With GGA-PBEsol, we obtain for the band of the bend of OH bonded to Si (mixed with the Si-O stretch of OH bonded to Si; 2 modes per cell) at the reacting site before the step O-H* + O-HfI3* → (O)2HfI2* + HI (earlier: HfI4 binds at O-H and loses I as HI) on amorphous SiO2 with 4.1 OH per nm² (1.5 nm² cell) (remark: such values missed their lab check in r2SCAN+rVV10; one small patch, and a learned potential made the glass) a harmonic wavenumber (intensity-weighted mean) of 911 cm-1.